First-principles data

* GaAs, gold dopant on a gallium site, charge state 0, 2 unpaired spins: PBEsol (remark: rough, as its electronic state depends on the k-points) gold–arsenic distance for the 4 closest arsenic neighbors 2.49 angstrom, longitudinal force constant ΦL(Au–As) for the 4 As atoms nearest to Au 5.3 eV/Å²